Computed values

At the hybrid DFT (HSE06) level, Na2ThAs2 (sodium thorium arsenide) (P-3m1, No. 164) (+1.2% biaxial strain in the (11-20) plane) shows a lowest optical phonon at the zone centre (negative if imaginary) of 95.34 cm⁻¹.
At the r²SCAN+D3(BJ) level, ZrAuCl6 (zirconium gold chloride) (P-1, No. 2) (-1% biaxial strain in the (010) plane) shows a lowest optical phonon at the zone centre (negative if imaginary) of 56.88 cm⁻¹.
According to HSE06+D3(BJ), HgHCl (P1, No. 1) has a lowest optical phonon at the zone centre (negative if imaginary) of 11.23 cm⁻¹.
According to optB88-vdW, WO3 (tungsten oxide) (P4/nmm, No. 129) has a lowest optical phonon at the zone centre (negative if imaginary) of -184.8 cm⁻¹.